First-principles data

Formula  System  Method  Remark  Result
vacant O site near the boundary between non-crystalline La2O3 and non-crystalline SiO2  2.4 Å deep in the a-La2O3 layer measured from interface 1, bonded to 3 La  HSE  one site in one model; the glass itself may hold the carrier; a lower electronic state wasn't relaxed; not converged with the cell's size; a broken-symmetry spin state; this method missed its lab check; includes rebonding  unrelaxed trap level (-2 → -1, initial-state geometry) above the valence band top of amorphous La2O3 4.01 eV; lattice relaxation energy following the vertical -2 → -1 transition 0.65 eV; mass-weighted displacement ΔQ between charge states -1 and -2 5.0 amu^½ Å
vacant O site near the boundary between non-crystalline La2O3 and non-crystalline HfO2  4.3 Å deep in the a-HfO2 layer measured from interface 1, bonded to 3 Hf  HSE  one site in one model; this method missed its lab check; includes rebonding  unrelaxed trap level (+1 → 0, initial-state geometry) above the valence band top of amorphous La2O3 4.12 eV; lattice relaxation energy following the vertical +1 → 0 transition 0.97 eV; unrelaxed trap level (0 → +1, initial-state geometry) above the valence band top of amorphous La2O3 2.13 eV; lattice relaxation energy following the vertical 0 → +1 transition 1.01 eV; mass-weighted displacement ΔQ between charge states +1 and 0 6.6 amu^½ Å